[ωB97X-D3(BJ)] product complex of the gas-phase reaction Si(CH3)3(NHSi(CH3)3) + Si(OH)(OSiH3)3 → Si(CH3)3(OSi(OSiH3)3) + Si(CH3)3(NH2), singlet; second reactant: a molecular model of a lone silanol; surface modeled: silica: molar entropy at 298 K and 1 bar referenced to the isolated reactants = -212.0 J/(mol K), Hirshfeld fragment charge (first reactant) = 0.16 e